Mg₁₅PtHf₁₆N₃₂ (P-4m2) / r²SCANh / net spin moment 0.00 μB/atom
LaY3ON3 (R3m) / r²SCAN+rVV10 / E_form -2.27 eV/atom
TiVGa6 (P4/mmm) / r²SCAN+rVV10 / computed VBM–CBM gap 0.00 eV
Bi₄Nb₁₀TcTeO₃₆ (P1) / DFT (r2SCAN) / atomic volume 12.9 A^3/atom
ScReN3 (Cmcm), (011) surface / DFT (r2SCAN) / WF 4.96 eV
BaPd₆O₈ (Fm-3m) / DFT (r2SCAN) / computed VBM–CBM gap 0.00 eV
Li₂Al₂TiSi₃O₁₂ (P2₁) / hybrid DFT (HSE06) / computed VBM–CBM gap 6.30 eV
Fe15Al32 (P4/mmm) / DFT (r2SCAN) / E_form -0.23 eV/atom